Calculated properties

Formula & Symmetry & Case & Theory & Remark & Result & measured \\
\hline
NaCl-type lanthanum monoselenide(1 1 0) surface & - & 6.4-Å-thick slab & PBEsol & - & E$_{surf}$ 0.98 J/m² & - \\
tungsten trisulphide & P4/ncc & freestanding sheet, thickness of 2 layers & rev-vdW-DF2 & - & cleavage energy E$_{cl}$ 0.32 J/m² & - \\
Al2 Ga2 N3 P1 & Pmm2 & neutral nitrogen vacancy (site 2 of 3), 32-atom cell, μ$_{i}$ = μ$_{i}$(pure element) & PBE & doubtful: it includes the strain energy of another functional's geometry & energy of formation 3.70 eV & - \\
GeS & R3m & (11-20) surface, 3.8 Å film & PBE & doubtful: the cells may differ in a second way, such as a distortion that only some of them made, so their differences needn't come from the stated change & E$_{surf}$ 0.17 J/m² & - \\
InGa3AsPSb2 & Cm & - & PBEsol & - & mean As–neighbor distance (4 nearest neighbors) 2.527 Å; mean P–neighbor distance (4 nearest neighbors) 2.468 Å & - \\
sphalerite-type cadmium telluride & - & antimony at the tellurium position, 1/16 substitution & PBE & - & a-axis lattice constant 6.589 Å; average nearest-neighbor distance at the 4-coordinate dopant site 2.778 Å; relative change in volume per atom -0.238 % & - \\
B4 Ta1 V1 & Immm & - & revPBE & doubtful: it includes the strain energy of another functional's geometry & mixing energy relative to TaB$_{2}$ and VB$_{2}$ in the P6/mmm structure 7.368 meV per atom & - \\
hcp zirconium(10-11) surface & - & 14.8-Å-thick slab & r²SCAN & doubtful: it includes the strain energy of another functional's geometry & E$_{surf}$ 1.71 J/m² & Zr (α (hcp), P63/mmc): mean surface energy 1.9 J/m² \\
ZnAl2O4 spinel & Fd-3m & - & HSE06@PBE & - & theoretical band-gap energy 5.68 eV & - \\
Ge1 Si3 & Cm & phosphorus at the silicon position (site 4 of 6), doped with 16.7% phosphorus & PBE & - & a-axis lattice constant 14.24 Å; lattice constant b 3.918 Å; c-axis lattice parameter 6.807 Å; average nearest-neighbor distance at the 4-coordinate dopant site 2.398 Å; relative change in volume per atom -1.086 % & - \\
HgZnSeTe & R3m & (11-20) surface, 8.6 Å film & LDA & - & EA 4.69 eV & - \\
titanium monosilicide(1 0 0) surface & Cmmm & 5.4-Å-thick slab & SevenNet-l3i5 (machine-learned potential) & - & E$_{surf}$ 1.38 J/m² & - \\
Ga3 In2 P5(11-20) surface & R3m & 7.9-Å-thick slab & PBEsol & - & EA 4.10 eV & - \\
beta-gallium(III) oxide(1 0 0) surface & C2/m & 11.9-Å-thick slab & revPBE & - & ionization potential (IP) 7.03 eV & - \\
rhombohedral cesium germanium tribromide & - & bismuth at the germanium position, 1/7 substitution & PBEsol & - & a-axis lattice constant 7.810 Å; c-axis lattice parameter 9.551 Å; average nearest-neighbor distance at the 6-coordinate dopant site 2.852 Å; relative change in volume per atom 0.989 % & - \\
Al4 Sr1 & I4/mmm & - & PBE & - & average DOS within approximately ±0.2 eV of the Fermi level 0.248 states/eV per atom & - \\
cobalt monoboride(0 1 0) surface & Pnma & 9.1-Å-thick slab & LDA & - & WF 5.64 eV & - \\
Co1 Cu2(1 1 0) surface & Fm-3m & 5.9-Å-thick slab & PBE & - & average DOS within approximately ±0.2 eV of the Fermi level 1.148 states/eV per atom; spin polarisation in the vicinity of the Fermi level -58.63 %; maximum atom-resolved spin moment 1.742 μ_B & - \\
Mo1 S2 Se2 Ti1 & P3m1 & neutral molybdenum on the titanium site, 24-atom cell, μ$_{i}$ = μ$_{i}$(pure element) & rVV10 & - & energy of formation 1.66 eV & - \\
Co1 Pt1 Si2 & Pmc2$_{1}$ & - & PBEsol & - & minimum optical phonon frequency ω$_{min}$ at the Γ point (imaginary modes negative) 92.99 cm-1 & - \\
Ge1 N2 O1 Si1(1 0 0) surface & P2$_{1}$ & 4.8-Å-thick slab & PBE & - & mean nearest-neighbour distance 1.674 Å; distance between the top and bottom atomic planes of the slab 3.326 Å; min. internuclear distance 1.619 Å & - \\
hexagonal gadolinia(0001) surface & - & 11.7-Å-thick slab & HSE06+D3(BJ) & - & theoretical band-gap energy 5.18 eV & bulk Gd2O3 (Ia-3): band gap 5.5 eV \\
2H-tungsten telluride & - & freestanding sheet, thickness of 2 layers & HSE06@PBE & - & EA 3.34 eV & - \\
Hf2ZrBC2 & P3m1 & Ti substituting for Zr, 1 in 4 & vdW-DF2 & doubtful: it includes the strain energy of another functional's geometry & substitution energy 0.34 eV & - \\